crystal & space group & method & result \\
\hline
Cu2ZrO4 & #88 & r²SCAN+U & density 6.57 g/cm3; formation energy ΔE_cp relative to the most competing phases 34 meV atom⁻¹ \\
SrLaZnGaSbAsO2 & #160 & r²SCAN+rVV10 & density 5.64 g/cm3; cohesion energy 4.62 eV/atom \\